{"formula": "NdCo12B6", "sg": "R-3m", "case": "(11-23)-oriented surface", "xc": "DFT-r2SCAN", "surface energy [J/m2]": 2.6}